First-principles data

| compound | system | method | ground-state Bader charge of Hf [e] | final-state Bader charge of Hf, including the core-hole charge [e] |
|---|---|---|---|---|
| hydroxylated monoclinic HfO2(-111), with 2.3 terminal OH and 2.3 bridging OH per nm² | surface Hf atom (bonded to 7 O, and to N of the adsorbate; 1.8 Å below the adsorbate-free surface's top heavy atom) beside intact adsorbed NH, coverage 0.76 per nm² | r2SCAN on r2SCAN+rVV10 geometries | 2.64 | 2.76 |